With HISS, we obtain for an O vacancy near the interface of nitrided SiO2 on the polar faces of 4H-SiC (0.9 Å into the amorphous SiO2 from interface 1, the Si face, (0001), of 4H-SiC against nitrided SiO2, at a site bonded to 2 Si) (remark: one site in one model; shallow levels aren't counted) a q(EF = E_VBM), 4H-SiC of 2 e and a stable defect charge in the n-type limit (EF = E_CBM) of 4H-SiC of 0.00 e.